First-principles data

According to DFT (r2SCAN), Mo2NiP3 [C2/m] has a cell volume per atom of 14.0 Å3/atom.